Within GGA-PBEsol, CsRb2Au3Sb2 (#166) (on the lattice of CsRb2Au3As2) (remark: without LO-TO splitting) is found to have a top zone-centre optical mode of 204 cm-1.

TiSnTaSe6 (#156) (-1% biaxial strain in the (10-10) plane) was studied in BEEF-vdW, where its DOS within ~0.2 eV of E_F equals 0.372 states/eV per atom, its total energy per atom referenced to zero strain equals 0.978 meV/atom and its mean in-plane stress σ_∥ (positive = tensile) equals -0.541 GPa.